First-principles data

When the band of the umbrella of CH3 bonded to Si (3 modes per cell) at the reacting site before the step O-SiMe3* + MoO2Cl2 → O-MoO2Cl* + SiMe3Cl (earlier: SiMe3(NMe2) binds at O-H and loses NMe2 as HNMe2) on hydroxylated α-cristobalite SiO$_2$(101) (single silanols, 4.9 OH/nm²) (supercell cross-section 1.6 nm²) is calculated with r2SCAN+rVV10 (remark: such values missed their lab check in r2SCAN+rVV10), the harmonic frequency ω of the band's lowest-frequency mode is 1268 cm-1 and the harmonic wave number of the uppermost mode in the band is 1279 cm-1.